Simulation summary

With an independent-particle absorption spectrum (r²SCAN, shifted to HSE06+D3's gap), we obtain for Na4CaBi2 (space group I-42d) a calculated absorption onset offset E_onset − Eg of 0.15 eV.